First-principles data

PBEsol on HSE06 geometries predicts that W on a lattice site in diamond cubic silicon (charge state -1, S = 1/2, approximately D2d symmetry) has a total silicon spin population of 0.28 electrons and a total tungsten spin population of 0.72 electrons.